Simulation summary

At the GGA-PBEsol level, ZrGe2SiO8(010) surface [Cmmm, #65] (film 9.6 angstroms in thickness) shows a VBM depth below vacuum of 6.92 eV. According to GGA-PBE, the (10-10) surface of NbMn [R-3m] (5.2 Å film) (remark: doubtful) has a surface formation energy of 1.67 J/m2. At the GGA-PBEsol level, SiGe3N4O2 [P1] (remark: doubtful) shows a hole eff. mass (directional harmonic avg.) of 2.545 m_e. At the RPBE level, MnSeO4 [Cmcm] (remark: not the ground state) shows a maximum local spin moment of 4.388 μB. In experiments on it, the ordered moment is 4.76 μB (α, NiSO4 type, for Mn, 5 K, neutron diffraction).